DFT results

wurtzite-type AlN with indium substituted on 12.5% and lanthanum on 12.5% of the cation sites (zero external stress, random alloy modelled by one Al36In6La6N48 SQS) was studied in r2SCAN+rVV10, where its mean Z* of N normal to the c axis equals -2.77 e and its Z*_33(N), mean, with axis 3 along c equals -2.91 e.
wurtzite Al0.75Sc0.25N with Hf on 18.8% of the cation sites and compensating vacancies on 6.25% of the cation sites (stress-free, one quasi-random Al24Sc12Hf9N48 cell) was studied in r2SCAN+rVV10, where its mean Z* of N normal to the c axis equals -2.84 e and its Z*_33(N), mean, with axis 3 along c equals -3.28 e.
wz-Al0.67Sc0.33N with a cation-site Ga concentration of 8.33% ((0001) film, -3% biaxial strain, one Al28Sc16Ga4N48 SQS) was studied in r2SCAN+rVV10, where its mean Z* of N normal to the c axis equals -2.77 e and its Z*_33(N), mean, with axis 3 along c equals -2.87 e.
wurtzite-type GaN with zinc substituted on 8.33% and silicon on 8.33% of the cation sites ((0001) film, 0% biaxial strain, one Ga40Zn4Si4N48 SQS) was studied in r2SCAN+rVV10, where its mean Z* of N normal to the c axis equals -2.63 e and its Z*_33(N), mean, with axis 3 along c equals -2.76 e.
Within r2SCAN+rVV10, wurtzite-type GaN with zinc substituted on 8.33% and titanium on 8.33% of the cation sites ((0001) film, 0% biaxial strain, one Ga40Zn4Ti4N48 SQS) is found to have a mean Z* of N normal to the c axis of -2.68 e and a Z*_33(N), mean, with axis 3 along c of -2.87 e.
Within r2SCAN+rVV10, wurtzite-type AlN with calcium substituted on 8.33% and silicon on 8.33% of the cation sites ((0001) film, -2% biaxial strain, one Al40Ca4Si4N48 SQS) is found to have a mean Z* of N normal to the c axis of -2.56 e and a Z*_33(N), mean, with axis 3 along c of -2.70 e.
wurtzite-type GaN with zinc substituted on 12.5% and tin on 12.5% of the cation sites (zero external stress, random alloy modelled by one Ga36Zn6Sn6N48 SQS) was studied in r2SCAN+rVV10, where its mean Z* of N normal to the c axis equals -2.66 e and its Z*_33(N), mean, with axis 3 along c equals -2.80 e.
wurtzite Al0.67Sc0.33N with B on 16.7% of the cation sites ((0001) film at +2% biaxial strain, one quasi-random Al24Sc16B8N48 cell) was studied in r2SCAN+rVV10, where its mean Z* of N normal to the c axis equals -2.79 e and its Z*_33(N), mean, with axis 3 along c equals -2.96 e.
Within r2SCAN+rVV10, wurtzite AlN with Mg on 16.7% of the cation sites and Si on 16.7% of the cation sites ((0001) film at -1% biaxial strain, one quasi-random Al32Mg8Si8N48 cell) is found to have a mean Z* of N normal to the c axis of -2.52 e and a Z*_33(N), mean, with axis 3 along c of -2.65 e.
wurtzite AlN with Mg on 8.33% of the cation sites and Hf on 8.33% of the cation sites ((0001) film at +2% biaxial strain, one quasi-random Al40Mg4Hf4N48 cell) was studied in r2SCAN+rVV10, where its mean Z* of N normal to the c axis equals -2.59 e and its Z*_33(N), mean, with axis 3 along c equals -2.82 e.
Within r2SCAN+rVV10, wurtzite-type AlN with zinc substituted on 16.7% and titanium on 16.7% of the cation sites ((0001) film, +3% biaxial strain, one Al32Zn8Ti8N48 SQS) is found to have a mean Z* of N normal to the c axis of -2.69 e and a Z*_33(N), mean, with axis 3 along c of -2.92 e.
Within r2SCAN+rVV10, wurtzite-type GaN with calcium substituted on 8.33% and zirconium on 8.33% of the cation sites ((0001) film, -2% biaxial strain, one Ga40Ca4Zr4N48 SQS) is found to have a mean Z* of N normal to the c axis of -2.71 e and a Z*_33(N), mean, with axis 3 along c of -2.88 e.